At the HSE06 level, Ba2ScHO3 (space group P4/nmm) shows a computed minimum direct band gap of 5.05 eV.
At the r²SCAN+D4 level, cubic BiIrZr (space group F-43m, No. 216) shows an electron density-of-states effective mass of 0.10 m_0, a minimum interband spacing to the next-higher band over near-edge electron states of 2.34 eV, a m*e along the lightest axis of 0.11 m_0, a heaviest principal electron mass of 0.11 m_0, an energy separation to the next conduction band at the CBM of 2.50 eV and a hole density-of-states effective mass of 1.76 m_0.
At the r²SCAN with independent particles and HSE06's gap level, antiferroelectric NaCN (space group Pmmn) (gap: HSE06, wavelength: 589, thickness: 500) shows an independent-particle electronic dielectric constant of 2.34.
At the r²SCAN level, ThNi2Si2 (space group I4/mmm) shows a fraction of incident solar radiation absorbed by a flat surface of 48 %, a −ε1/ε2 at 633 nm of 0.00, a reflectance (633 nm) of 47 %, an absolute reflectance anisotropy between polarizations at 633 nm of 4 points and a median-to-maximum ratio of the plasma frequencies along the three principal axes of 0.75.
At the HSE06 level, orthorhombic Hf3La2O9 (space group Pmc21, No. 26) shows a computed band gap of 5.85 eV.
According to PBEsol, tetragonal CuGeSn2Sr (space group I4mm, No. 107) has an electron-phonon-coupling-weighted log-average phonon energy of 9.9 meV and a twice the first moment of the Eliashberg function α²F(ω) of 54 meV².
At the a calculation of effective masses (r²SCAN on HSE06's structure, without spin-orbit coupling) level, corundum (Al2O3) shows a smallest principal effective mass of holes of 2.20 m_0, a mh* along the heaviest direction of 4.65 m_0, a splitting between the top two valence bands at the VBM of 0.05 eV, a minimum interband spacing to the next-higher band over near-edge electron states of 2.88 eV and a smallest energy separation to the next band among states near the valence band maximum of 0.00 eV.
According to r²SCAN, trigonal F6KNaSi (space group P312, No. 149) has an E_form of -3.36 eV/atom.